DFT results

1. BaCaMgBi2 (Cmc21), at 600 K: r²SCAN+rVV10 median mean free path Λ of thermal energy carriers 14 nm, thermal-conductivity-weighted median phonon group velocity 1.6 km/s, thermal-conductivity-weighted median phonon lifetime 8.6 ps
2. alpha-indium iodate, T = 600 K: DFT-r2SCAN median mean free path Λ of thermal energy carriers 4.8 nm, thermal-conductivity-weighted median phonon group velocity 1.5 km/s, thermal-conductivity-weighted median phonon lifetime 3.1 ps
3. Y3AgGeS7 (P6_3), T = 600 K: DFT-r2SCAN median mean free path Λ of thermal energy carriers 6.9 nm, thermal-conductivity-weighted median phonon group velocity 2.3 km/s, thermal-conductivity-weighted median phonon lifetime 3.3 ps
4. Zn2GeF8 (C2/m), T = 300 K: DFT-r2SCAN median mean free path Λ of thermal energy carriers 14 nm, thermal-conductivity-weighted median phonon group velocity 2.3 km/s, thermal-conductivity-weighted median phonon lifetime 4.4 ps